{"formula": "Al", "sg": "Fm-3m", "case": "brittle cleavage along a (111) sheet of Y solutes occupying Al lattice sites, 1 Y per 4 primitive in-plane unit cells (planar density 3.63 × 10¹⁴ cm⁻²), electrically neutral cell, fracture plane between layers initially 2.30 Å apart", "xc": "RPBE on rescaled r²SCAN geometries", "remark": "the same calculation in r2SCAN missed its lab check", "change in the relaxed work of separation per Y atom (its segregation energy from the crystal to the new surface, negative if it embrittles) [eV]": -0.26, "relative change in the relaxed work of separation (from the pure crystal's) [%]": -9.6}
{"formula": "AlN", "sg": "P63mc", "case": "brittle cleavage along a (10-10) sheet of Y solutes occupying Al lattice sites, wurtzite, 1.62 Y atoms/nm² (1 per 4 primitive surface cells), charge-neutral supercell, cleaved across an interlayer spacing of 1.79 Å, both faces terminated by Al and N", "xc": "HSE06 on r²SCAN geometries", "remark": "not checked against measurements; may depend on the slab's thickness", "change in the relaxed work of separation per Y atom (its segregation energy from the crystal to the new surface, negative if it embrittles) [eV]": -2.12, "relative change in the relaxed work of separation (from the pure crystal's) [%]": -11.8, "relaxed work of separation (both faces together) [J/m²]": 4.12}